DFT results

Task: estimate the harmonic transition-state theory on rev-vdW-DF2 result for the reaction AlH2(dmap)* → AlH2* + dmap* on Al/Cu-terminated θ-CuAl2(101) (dmap: 1-dimethylamino-2-propoxide) (remark: this method missed its lab check on barriers; the barrier may be far too high, as the path may not begin at the reactant's lowest pose; DFT didn't follow the whole path).
Answer: log10 of the backward rate constant in site⁻¹ s⁻¹ at 300 °C and unit coverages 7.1 and log10 of the reaction probability per gas-surface collision at 300 °C 0.0

Q: What does harmonic transition-state theory on optB88-vdW//rev-vdW-DF2 give for the Langmuir–Hinshelwood step Si2H6* + F* → SiH3SiH2* + HF* on F-precovered (15.7 F per nm²), Si-terminated TaSi2(10-12) (slab area 1.53 × 10⁻¹⁴ cm² per cell) (remark: the same calculation in rev-vdW-DF2 missed its lab check on clean surfaces' barriers; the surface itself rearranges; the layer rearranges into a lower form than its reference; an adsorbed state may be short-lived; the layer has a lower arrangement that the search missed; the search may have missed a lower arrangement of the layer; may include a further rebuilding of the surface)?
A: The log10 of the backward rate constant in site⁻¹ s⁻¹ at 300 °C and unit coverages is -1.5.

Q: What does harmonic transition-state theory on optB88-vdW//rev-vdW-DF2 give for the Si2H6* + Cl* → SiH3SiH2* + HCl* step on Ni/Si-terminated NiSi(010) in the b < a < c axis setting (remark: the same calculation in rev-vdW-DF2 missed its lab check on barriers; the barrier may be far too high, as the path may not begin at the reactant's lowest pose)?
A: The log10 of the backward rate constant in site⁻¹ s⁻¹ at 300 °C and unit coverages is 9.9.

Q: What does harmonic transition-state theory on RPBE//rev-vdW-DF2 give for the dissociation of Rh(cyclo[C(CHCH3)CHCHCHCH])(CHD)* into Rh(CHD)* and cyclo[C(CHCH3)CHCHCHCH]* on the Rh(100) surface (chd: 1,3-cyclohexadiene) (remark: the barrier may be far too high, as the path may not begin at the reactant's lowest pose; the path may not begin at the reactant's pose; DFT didn't follow the whole path)?
A: The log10 of the backward rate constant in site⁻¹ s⁻¹ at 300 °C and unit coverages is 6.2.